Compound; Symmetry; System; Functional; Remark; Result
Al4Cu2Rh; Cmmm; neutral Al on the Rh site (Al_Rh), 42-atom cell, from the pure elements; vdW-DF; doubtful: it includes the strain energy of another functional's geometry; defect formation energy 3.1 eV
Ca3Ta3WN7Cl; R3m; far pair; SCAN+rVV10; -; density of states N(E) averaged over approximately E_F ± 0.4 eV 0.257 states/eV per atom
NaCl-type plutonium monophosphide; -; S substituting for P (S_P), 1 in 16; PBEsol; -; "lattice parameter a 5.570 Å; average nearest-neighbor distance at the 6-coordinate dopant site 2.783 Å; ΔV_atom/V_atom -0.136 %"
FInO3Se; P21/m; P substituting for O (P_O) (2-fold site), 1 in 12; PBEsol; -; calculated ε(lowest unoccupied) − ε(highest occupied) 0.600 eV
Au6Bi2Ge; P-3m1; (0001) slab, 11.6 Å film; HSE06; -; density of states N(E) averaged over approximately E_F ± 0.2 eV 0.309 states/eV per atom
Hf2Zn3In; Fmmm; -; vdW-DF3-opt2; -; density of states N(E) averaged over approximately E_F ± 0.4 eV 0.497 states/eV per atom
SrCa2Cu2; P4/mbm; La substituting for Sr, 1 in 6; r²SCAN; -; substitutional energy -0.2 eV
Br4ITl5; I4/mmm; -; PET-MAD-S 1.6 (machine-learned potential); -; E_f -1.0 eV per atom